compound, system, functional, remark, vertical level above valence band of orthorhombic Hf0.5Zr0.5O2 (charge -1 to 0) [eV], ionic relaxation energy in charge state 0 after a vertical transition from charge state -1 [eV], ΔQ (0/-1) [amu^½ Å]
interstitial H near the interface of orthorhombic Hf0.5Zr0.5O2(100) on amorphous SiO2, "2.8 Å into the amorphous SiO2 from interface 2, bonded to 1 O at charge +1, bonded to 1 Si + 1 Zr at charge -1", hybrid DFT (HSE06), one site in one model; a metastable level; its depth differs with its charge; this method missed its lab check; includes rebonding, 0.08, 2.26, 5.0